Computed values

[transition-state theory on rev-vdW-DF2//r²SCAN+rVV10] amorphous WO3 with an OH density of 4.1 nm⁻², as a model of native W oxide, reaction O-[C4H13NSi]* + HfCl4 → O-HfCl3* + [C4H13NSi]Cl at a full inhibitor layer of bis(dimethylamino)dimethylsilane (bound by SiMe2(NMe2)2 + 2 H* → SiC4H13N* + C2H7N; 2.0 per nm²), less one molecule per cell,, 1.46 nm² cell, gas at 10 Pa (remark: not checked against measurements; an upper limit; assumes that the by-product leaves freely; one patch of a glass that a learned potential made; the final products' energy is unknown; the product isn't quite the equation's; with estimated vibrations): log10(net TOF / s⁻¹) at 150 °C, without competing reactions = -24.8, log10(net TOF / s⁻¹) at 250 °C, without competing reactions = -17.6, log10(net TOF / s⁻¹) at 350 °C, without competing reactions = -12.8
[transition-state theory on optB88-vdW//r²SCAN+rVV10] bare copper(111), reaction HfCp(NMe2)3 → C11H22HfN3* + H* (by C-H scission; HfCp(NMe2)3 = (cyclopentadienyl)tris(dimethylamido)hafnium) at a full inhibitor layer of hexanethiol (bound by HexSH → C6H13S* + ½ H2; 6.1 per nm²), 1.48 nm² cell, gas at 10 Pa (remark: not checked against measurements; a surface atom is drawn up, over an unknown barrier; from a constrained structure, not a true saddle; its electronic state is in doubt; the final products' energy is unknown; with estimated vibrations): log10(net TOF / s⁻¹) at 150 °C, without competing reactions = -48.8, log10(net TOF / s⁻¹) at 250 °C, without competing reactions = -40.0, log10(net TOF / s⁻¹) at 350 °C, without competing reactions = -34.0
[transition-state theory on optB88-vdW//r²SCAN+rVV10] bare tungsten(110), reaction [C2H3O2]* + MoO2Cl2 → Cl* + [C2H3O2]MoO2Cl* at a full inhibitor layer of acetic acid (bound by AcOH → C2H3O2* + ½ H2; 7.4 per nm²), less one molecule per cell,, 1.48 nm² cell, gas at 10 Pa (remark: not checked against measurements; from a constrained structure, not a true saddle; the product can fall back, so it assumes a further step that takes 1 s; with estimated vibrations): log10(net TOF / s⁻¹) at 250 °C, without competing reactions = -12.8, log10(net TOF / s⁻¹) at 400 °C, without competing reactions = -13.1, log10(net TOF / s⁻¹) at 550 °C, without competing reactions = -13.3
[transition-state theory on rev-vdW-DF2//r²SCAN+rVV10] bare ruthenium(0001), reaction [C4H9S]* + Ru(tmm)(CO)3 → [C4H9S]Ru(tmm)(CO)2* + CO (Ru(tmm)(CO)3 = tricarbonyl(trimethylenemethane)ruthenium) at a full inhibitor layer of butanethiol (bound by BuSH → C4H9S* + ½ H2; 5.7 per nm²), 1.57 nm² cell, gas at 10 Pa (remark: not checked against measurements; from a constrained structure, not a true saddle; the final products' energy is unknown; with estimated vibrations): log10(net TOF / s⁻¹) at 150 °C, without competing reactions = -79.0, log10(net TOF / s⁻¹) at 250 °C, without competing reactions = -64.2, log10(net TOF / s⁻¹) at 350 °C, without competing reactions = -54.0
[transition-state theory on rev-vdW-DF2//r²SCAN+rVV10] bare molybdenum(110), reaction MoO2(acac)2 → MoO(acac)2* + O* (MoO2(acac)2 = bis(acetylacetonato)dioxomolybdenum) at a full inhibitor layer of acetylacetone (enol) (bound by Hacac → C5H7O2* + ½ H2; 3.3 per nm²), 1.54 nm² cell, gas at 10 Pa (remark: not checked against measurements; from a constrained structure, not a true saddle; the inhibitors move aside, over an unknown barrier; the product can fall back, so it assumes a further step that takes 1 s; the top may be a constrained point on the way into the layer; with estimated vibrations): log10(net TOF / s⁻¹) at 150 °C, without competing reactions = -15.8, log10(net TOF / s⁻¹) at 250 °C, without competing reactions = -16.4, log10(net TOF / s⁻¹) at 350 °C, without competing reactions = -16.7
[transition-state theory on r²SCAN+rVV10] OH-covered Cu2O(100) (5.6 bridging OH per nm²), a model for native Cu oxide, reaction Ru(EtCp)2 → C14H17Ru* + H* (by C-H scission, and then H2O leaves to the gas; Ru(EtCp)2 = bis(ethylcyclopentadienyl)ruthenium) at a full inhibitor layer of bis(dimethylamino)dimethylsilane (bound by SiMe2(NMe2)2 + H* → SiC4H12N* + C2H7N; 1.4 per nm²), less one molecule per cell,, 1.43 nm² cell, gas at 10 Pa (remark: not checked against measurements; with estimated vibrations): log10(net TOF / s⁻¹) at 150 °C, without competing reactions = -3.8, log10(net TOF / s⁻¹) at 250 °C, without competing reactions = -3.0, log10(net TOF / s⁻¹) at 350 °C, without competing reactions = -2.6
[transition-state theory on optB88-vdW//r²SCAN+rVV10] bare (100) face of TiN, reaction BuNH2 → C4H10N* + H* (by N-H scission, with the H going to the surface's N; BuNH2 = butylamine), 1.16 nm² cell, gas at 10 Pa (remark: r2SCAN+rVV10 missed its lab check on sticking probabilities; the product can fall back, so it assumes a further step that takes 1 s): log10(net TOF / s⁻¹) at 150 °C, without competing reactions = -11.1, log10(net TOF / s⁻¹) at 250 °C, without competing reactions = -10.7, log10(net TOF / s⁻¹) at 350 °C, without competing reactions = -11.2, log10(net TOF / s⁻¹) at 450 °C, without competing reactions = -11.5
[transition-state theory on r²SCAN+rVV10] hydroxylated monoclinic ZrO2(-111), with 4.5 bridging OH per nm², reaction AcOH → OAc* + H* (by O-H scission; AcOH = acetic acid), 1.33 nm² cell, gas at 10 Pa (remark: this method missed its lab check on sticking probabilities; includes a rearrangement of the surface; no saddle was found; the product can fall back, so it assumes a further step that takes 1 s; with estimated vibrations): log10(net TOF / s⁻¹) at 150 °C, without competing reactions = 4.3, log10(net TOF / s⁻¹) at 250 °C, without competing reactions = 1.4, log10(net TOF / s⁻¹) at 350 °C, without competing reactions = -0.9, log10(net TOF / s⁻¹) at 450 °C, without competing reactions = -2.5